{"formula": "O⁻ + SbF3 dissociation channel of isolated SbOF3⁻", "xc": "ωB97M-V//ωB97X-D3(BJ)", "remark": "not checked against measurements; unsure, as CCSD(T) disagrees", "ΔE of dissociation at 0 K [eV]": 3.24}
{"formula": "SiH2Cl2 adsorbed on Si-terminated tetragonal WSi2(112)", "xc": "r2SCAN+rVV10//rev-vdW-DF2", "remark": "the same calculation in rev-vdW-DF2 missed its lab check on binding energies", "harmonic ΔG_ads at 200 °C, 10 Pa [eV]": 0.77, "harmonic ΔG_ads at 300 °C, 10 Pa [eV]": 0.99, "harmonic ΔG_ads at 400 °C, 10 Pa [eV]": 1.22}
{"formula": "gaseous Ta(vinyl)F4", "xc": "PBE0-D3(BJ)", "total dipole moment [D]": 2.08, "E_HOMO [eV]": -8.94, "calculated H-L gap [eV]": 6.51, "vibrational zero-point energy [kJ mol⁻¹]": 133.6, "standard-state entropy at 298 K [J/(mol K)]": 398, "strongest infrared absorption peak, harmonic wavenumber [cm-1]": 651}
{"formula": "reaction HMe-amd* → Me-amd* + H* on Ni-terminated δ-Ni2Si(100) (axes b < a < c)", "case": "HMe-amd: N,N'-dimethylacetamidine, Me-amd: N,N'-dimethylacetamidinate", "xc": "RPBE//rev-vdW-DF2", "ETS − EIS, with the adsorbed reactant as initial state [eV]": 0.83, "transition-state level on the energy profile, with the gas-phase reactant as zero [eV]": 0.11}
{"formula": "gas-phase reaction TeCl(NEtMe) → TeCl + NEtMe", "xc": "a collision-limit estimate on r2SCAN-D4//PBE0-D3(BJ)", "remark": "not checked against measurements; spin-orbit coupling is treated only roughly", "upper bound on log10(k∞/s⁻¹) at 200 °C": -0.6, "upper bound on log10(k∞/s⁻¹) at 300 °C": 2.7, "upper bound on log10(k∞/s⁻¹) at 400 °C": 5.0}
{"formula": "amorphous In-Ga-Zn oxide (In:Ga:Zn = 1:3:2)", "case": "Zn atom (bonded to 4 O at 1.90 to 2.07 Å), defect-free, quenched sample 4", "xc": "DFT-r2SCAN", "remark": "such values missed their lab check; a learned potential made the glass", "⁶⁷Zn quadrupole coupling constant (C_Q) [MHz]": 18.6, "quadrupolar asymmetry parameter ηQ": 0.54}
{"formula": "gaseous AlMe2(acac)⁺", "case": "doublet, cation of: (acetylacetonato)dimethylaluminium", "xc": "ωB97X-D3(BJ)", "net atomic charge of aluminum in the Hirshfeld scheme [e]": 0.62, "min. Hirshfeld charge per Me ligand [e]": -0.05, "most positive Hirshfeld partial charge among the CH3 ligands [e]": 0.25, "sum of Hirshfeld atomic charges over the acetylacetonate ligand [e]": 0.17, "Al Hirshfeld spin population": 0.11, "lowest Hirshfeld spin population among the CH3 ligands": 0.12}
{"formula": "electron-impact ion-pair formation from gas-phase Ga(OSiH3) giving Ga⁺ + SiH3O⁻", "xc": "ωB97M-V//ωB97X-D3(BJ)", "remark": "not checked against measurements", "thermochemical threshold at 0 K [eV]": 7.73}
{"formula": "gas-phase reaction SiF3(NEtMe) → SiF3(NHMe) + C2H4", "xc": "ωB97M(2)//PBE0-D3(BJ)", "remark": "not checked against measurements", "ΔH^‡(298 K), single step [kJ mol⁻¹]": 314.7}
{"formula": "the reaction dmpd* + O* → CH3C(CH2)CHC(CH2)CH2* + OH* on Ru(10-15)", "case": "dmpd: 2,4-dimethylpentadienyl", "xc": "RPBE//rev-vdW-DF2", "remark": "not checked against measurements", "reaction energy with each species adsorbed separately [eV]": 0.41}
{"formula": "ZrB2 (zirconium boride)", "sg": "P6/mmm", "case": "slip by [0001] on (11-20), between atomic planes 1.58 Å apart", "xc": "DFT-r2SCAN", "slip vector magnitude [Å]": 3.551}
{"formula": "low-density a-InGaZnO4 model with ρ = 5.53 g·cm⁻³", "case": "In atom (bonded to 4 O; 3.29 Å from the defect) at an O vacancy holding one H (charge -1; as H on metal; the missing O was bonded to 1 In, 1 Ga and 2 Zn; nearest metals Ga at 1.9 Å, Zn at 2.0 Å, In at 2.2 Å, Zn at 2.7 Å and Ga at 3.5 Å)", "xc": "DFT-r2SCAN", "remark": "not checked against measurements; a learned potential made the glass; it may ionize in a larger cell; metals trap two of the electrons, and in HSE06 such forms are almost never as stable as charge +1; without the cell's charged background, about 0.2 eV higher per unit of positive charge; with the core hole its sign may differ", "initial-state chemical shift of the In 1s binding energy from its mean in the defect-free film [eV]": 0.08, "ΔEB(In 1s, initial state) with respect to the same site in the defect-free cell [eV]": -0.06}
{"formula": "RbAu4In6 intermetallic", "sg": "P-6m2", "case": "r2SCAN structure", "xc": "LAK + Boltzmann transport with a constant relaxation time", "remark": "the same calculation in r2SCAN missed its lab check on Hall coefficients for a constant mean free path", "ordinary Hall effect (OHE) coefficient in a weak a-axis magnetic field at 295 K (negative for electrons) [×10⁻¹⁰ m³/C]": 2.54, "ordinary part of the weak-field Hall coefficient at 295 K for H//c (RH < 0 if electron-like) [×10⁻¹⁰ m³/C]": 5.34, "orientationally averaged weak-field ordinary Hall coefficient at 295 K [×10⁻¹⁰ m³/C]": 3.47}
{"formula": "gas-phase dissociation ZrF4(NCMe) → ZrF4 + MeCN", "case": "NCMe: acetonitrile", "xc": "B2GP-PLYP-D3(BJ)//ωB97X-D3(BJ)", "remark": "not checked against measurements", "energy required to break the bond at T = 0 K [eV]": 0.81}
{"formula": "AlCl on unpassivated, bare Cu(111)", "case": "coverage 1.14 per nm², intact", "xc": "r2SCAN+rVV10", "deformation energy of the substrate [eV]": 0.02, "E(adsorbate in adsorbed geometry) − E(relaxed free adsorbate) [eV]": 0.02, "interaction energy between the distorted adsorbate and distorted surface [eV]": -2.70, "change in nonlocal dispersion energy on adsorption [eV]": -0.22, "adsorption-induced change in zero-point energy [eV]": 0.04, "harmonic wavenumber of the highest-frequency adsorbate mode [cm-1]": 587}
{"formula": "the gas-phase ligand exchange SiCl(CH3)3 + AlCl3 → SiCl2(CH3)2 + Al(CH3)Cl2", "xc": "ωB97X-D3(BJ)", "activation entropy ΔS‡ at 298 K and 1 bar for the singlet pathway from isolated reactants [J/(mol K)]": -174.2, "change in zero-point energy on going from the free reactants to the singlet transition state [kJ mol⁻¹]": 3.1}
{"formula": "CuAl2 intermetallic", "sg": "I4/mcm", "case": "randomly placed interstitial C atoms, 6.2 per 100 lattice sites, atoms at rest, averaged over directions", "xc": "LDA + Kubo-Greenwood on PBEsol geometries", "remark": "not checked against measurements", "residual resistivity ρ0 [micro-ohm cm]": 55.4, "residual electrical resistivity normalized by defect concentration [μΩ cm per % of sites]": 8.9}
{"formula": "amorphous SiO2 with one OH group to six Si (modelled as Si36O75H6)", "case": "reaction Si-OH + H2 → Si-H + H2O of one molecule with one Si-OH bond, lowest found in a search over such bonds", "xc": "PBE0-D3(BJ) on r2SCAN+rVV10 geometries", "remark": "barely checked against measurements; the glass is a bond-switching model; probably about 0.2 eV too low, to judge by coupled cluster on molecules", "ΔE‡ (relative to the separated gas molecule and glass) [eV]": 2.14}
{"formula": "a-SiO2 with a surface OH coverage of 4.1 per nm²", "case": "reaction MoF6 → MoF5* + F* at a full inhibitor layer of trimethoxy(propyl)silane (bound by Si(nPr)(OMe)3 + H* → SiC5H13O2* + CH4O; 2.8 per nm²), less one molecule per cell,, 1.45 nm² cell, gas at 10 Pa", "xc": "transition-state theory on optB88-vdW//r2SCAN+rVV10", "remark": "not checked against measurements; a product has no bond to the surface, and might desorb; an unconfirmed saddle; one patch of a glass that a learned potential made; the slab has a lower form; with estimated vibrations", "log10 of the back-reaction rate constant in s⁻¹ at 400 °C": 1.2}
{"formula": "hydrogen interstitial (H_i) in amorphous Ga-Zn oxide with Ga:Zn = 2:1", "case": "168-atom sample no. 6", "xc": "r2SCAN + transition-state theory", "remark": "a learned potential made the glass; the activation energy is too high, to judge by measurements", "defect diffusivity at 100 °C in charge state +1, as log10(D in cm²/s)": -18.4, "defect diffusivity at 200 °C in charge state +1, as log10(D in cm²/s)": -14.8, "defect diffusivity at 300 °C in charge state +1, as log10(D in cm²/s)": -12.4, "defect diffusivity at 400 °C in charge state +1, as log10(D in cm²/s)": -10.7}
{"formula": "pair of neutral Cl and Ca atoms in vacuum", "case": "lowest electronic state found", "xc": "scalar-relativistic r2SCAN", "highest occupied molecular orbital (HOMO) energy at r = 0.15 Å [eV]": -6.17, "highest occupied molecular orbital (HOMO) energy at r = 0.2 Å [eV]": -4.96, "highest occupied molecular orbital (HOMO) energy at r = 0.25 Å [eV]": -4.02, "highest occupied molecular orbital (HOMO) energy at r = 0.3 Å [eV]": -3.27, "highest occupied molecular orbital (HOMO) energy at r = 0.35 Å [eV]": -2.90, "highest occupied molecular orbital (HOMO) energy at r = 0.4 Å [eV]": -1.43}
{"formula": "the aqueous cleavage of the Si-O bond of Si(OSiH3)2F-OSiH3 (a cluster model of SiO2) by HF with HCl", "case": "3 further explicit waters, etchant at 1 mol/L, its parts already together, associative path", "xc": "PBE0-D3(BJ)/SMD//B3LYP-D4", "remark": "this method missed its lab check", "activation free energy at 25 °C (largest rise from the reactants or any earlier minimum) [kJ mol⁻¹]": 68.1, "common logarithm of the transition-state theory (TST) rate per bond per second with 1 molar pre-associated etchant at 25 °C": 0.9}
{"formula": "pair of neutral Ne and Cr atoms in vacuum", "case": "lowest electronic state found, relative to the separate atoms", "xc": "scalar-relativistic PBE0", "remark": "not checked against measurements", "interatomic potential at 0.4 Å [eV]": 1013.1, "interatomic potential at 0.45 Å [eV]": 712.6, "interatomic potential at 0.5 Å [eV]": 509.7, "interatomic potential at 0.6 Å [eV]": 277.5, "interatomic potential at 0.7 Å [eV]": 164.9, "interatomic potential at 0.8 Å [eV]": 105.9}
{"formula": "gas-phase reaction W(O)HCl3 → WOCl2 + HCl", "xc": "ωB97M-V//PBE0-D3(BJ)", "remark": "not checked against measurements; the products need a change of spin", "ΔH^‡(298 K), single step [kJ mol⁻¹]": 163.6, "Gibbs activation energy of the one-step reaction at 298 K and 1 bar [kJ mol⁻¹]": 156, "Gibbs activation energy of the one-step reaction at 500 K and 1 bar [kJ mol⁻¹]": 152, "Gibbs activation energy of the one-step reaction at 700 K and 1 bar [kJ mol⁻¹]": 148}